{"formula": "LiCa2AcSe4", "sg": "P2/m", "xc": "r2SCAN+rVV10", "theoretical E_gap [eV]": 1.88}